Simulation summary

[DFT (r2SCAN)] trigonal Cu2Zn7 in #162: colour CIELAB (L*) = 92, colour CIELAB (a*) = 0.00, colour CIELAB (b*) = 0.00, colour CIELAB (C*) = 0.00
[DFT (r2SCAN)] rhombohedral AlMg3Y4 in #166: colour CIELAB (L*) = 78, colour CIELAB (a*) = 0.00, colour CIELAB (b*) = -2, colour CIELAB (C*) = 2
[DFT (r2SCAN)] tetragonal In5Mg8Sn in #82: colour CIELAB (L*) = 92, colour CIELAB (a*) = 0.00, colour CIELAB (b*) = 0.00, colour CIELAB (C*) = 1
[DFT (r2SCAN)] orthorhombic In3Pt4Sr2 in #64: colour CIELAB (L*) = 78, colour CIELAB (a*) = 4, colour CIELAB (b*) = 5, colour CIELAB (C*) = 7
[DFT (r2SCAN)] Sc2Pt2Si in C2/c: colour CIELAB (L*) = 75, colour CIELAB (a*) = 2, colour CIELAB (b*) = 7, colour CIELAB (C*) = 7
[DFT (r2SCAN)] tetragonal AsNbZr in #139: colour CIELAB (L*) = 79, colour CIELAB (a*) = 0.00, colour CIELAB (b*) = 1, colour CIELAB (C*) = 1
[DFT (r2SCAN)] SrPt5As2 in Immm: colour CIELAB (L*) = 75, colour CIELAB (a*) = -1, colour CIELAB (b*) = 4, colour CIELAB (C*) = 4
[DFT (r2SCAN)] rhombohedral Al8Hf3Nb in #160: colour CIELAB (L*) = 80, colour CIELAB (a*) = 1, colour CIELAB (b*) = 1, colour CIELAB (C*) = 1
[DFT (r2SCAN)] orthorhombic GePdRh in #62: colour CIELAB (L*) = 78, colour CIELAB (a*) = -2, colour CIELAB (b*) = 4, colour CIELAB (C*) = 5
[DFT (r2SCAN)] monoclinic Al2Pd8Se in #12: colour CIELAB (L*) = 78, colour CIELAB (a*) = 0.00, colour CIELAB (b*) = 4, colour CIELAB (C*) = 4
[DFT (r2SCAN)] RhZnIn in P-62m: colour CIELAB (L*) = 81, colour CIELAB (a*) = -1, colour CIELAB (b*) = 4, colour CIELAB (C*) = 4
[DFT (r2SCAN)] trigonal CoSn4 in #152: colour CIELAB (L*) = 85, colour CIELAB (a*) = 0.00, colour CIELAB (b*) = -1, colour CIELAB (C*) = 1
[DFT (r2SCAN)] monoclinic SZn2Zr4 in #12: colour CIELAB (L*) = 75, colour CIELAB (a*) = 1, colour CIELAB (b*) = 2, colour CIELAB (C*) = 2
[DFT (r2SCAN)] Ca2YS3 in Immm: colour CIELAB (L*) = 24, colour CIELAB (a*) = 14, colour CIELAB (b*) = -19, colour CIELAB (C*) = 23
[DFT (r2SCAN)] cubic Ca3Cu4Ni4 in #217: colour CIELAB (L*) = 81, colour CIELAB (a*) = 2, colour CIELAB (b*) = 2, colour CIELAB (C*) = 2
[DFT (r2SCAN)] tetragonal MoNb14Rh in #123: colour CIELAB (L*) = 83, colour CIELAB (a*) = 1, colour CIELAB (b*) = 3, colour CIELAB (C*) = 3